DFT results

Calculations on Ir12Mg2As7 (P-6, no. 174) with the learned potential PET-MAD, at its own relaxed structure and not DFT's yield a volume after relaxation with a machine learning potential of 15.79 Å3/atom, a MLIP formation energy (MLIP-relaxed structures) of -0.114 eV per atom and a MLIP energy above competing phases (MLIP-relaxed structures) of 259 meV per atom.
Calculations on Li2As7Te12 (C2/m) with the learned potential PET-MAD, at its own relaxed structure and not DFT's yield a volume after relaxation with a machine learning potential of 28.07 Å3/atom, a MLIP formation energy (MLIP-relaxed structures) of -0.146 eV per atom and a MLIP energy above competing phases (MLIP-relaxed structures) of 33 meV per atom.
Calculations on Th2Ca3Ge3 (P63/mcm, no. 193) with the learned potential PET-MAD, at its own relaxed structure and not DFT's yield a volume after relaxation with a machine learning potential of 27.88 Å3/atom, a MLIP formation energy (MLIP-relaxed structures) of -0.673 eV per atom and a MLIP energy above competing phases (MLIP-relaxed structures) of 105 meV per atom.